First-principles data

gas-phase DEA reaction CHClI + e⁻ → CHCl⁻ + I / PBE0-D3(BJ)//ωB97X-D3(BJ) (remark: not checked against measurements) / thermochemical threshold at 0 K 1.32 eV